Calculated properties

compound & symmetry & system & method & remark & formation energy [eV per atom] \\
\hline
Ga₂InLi₂As & #156 & - & PBE & doubtful: it includes the strain energy of another functional's geometry & -0.24 \\
ordered Ba₀.₅Sr₀.₅Hf₀.₅Zr₀.₅O₃ & #129 & - & r2SCAN+D3(BJ)-ATM & - & -3.64 \\
O3-VNaS₂ & - & - & PBEsol & not the ground state & -1.05 \\
ordered InSe₀.₇₅S₀.₂₅ & - & nanosheet & r2SCAN & - & -0.67 \\
Au2In & P63/mmc & - & MS2 & doubtful: it includes the strain energy of another functional's geometry & -0.14 \\
Ni₃PdGe₄ & #11 & - & WC & doubtful: it includes the strain energy of another functional's geometry & -0.38 \\
MgSrBaTeO₆ & #216 & - & r2SCAN & - & -2.55 \\
perovskite barium stannate & - & - & r2SCAN & doubtful: it includes the strain energy of another functional's geometry & -2.50 \\
PbPtHfO4 & I4mm & - & PBE & doubtful: it includes the strain energy of another functional's geometry & -1.41 \\
GeCo & #221 & FM state & PBE & - & -0.02 \\
Fe₆Nb₇ & #166 & - & PBEsol & - & -0.14 \\
spinel mercury chromium sulfide & - & - & r2SCAN & doubtful: it includes the strain energy of another functional's geometry & -0.83 \\
copper antimony ditelluride & #160 & - & SevenNet-l3i5 (machine-learned potential) & - & 0.02 \\
SrCaTi2O6 & P4/mmm & - & SCAN & doubtful: it includes the strain energy of another functional's geometry & -3.51 \\
HfBi₂PbO₆ & #25 & - & r2SCAN & - & -1.79 \\
Sn2GeSi & Pmm2 & - & PW91 & doubtful: it includes the strain energy of another functional's geometry & 0.12 \\